hydrogenated amorphous silicon, with 10% H (modelled as H12Si108), reaction Si-H + HBr → Si-Br + H2 of one molecule with one Si-H bond, at one 1.5 Å bond picked for a low product, with the attacked Si bonded to 1 H and 3 Si, and the leaving H to 1 Si, in the product / r2SCAN+rVV10 (remark: a learned potential made the glass) / distance of the molecule's bromine atom from the attacked silicon atom 2.28 Å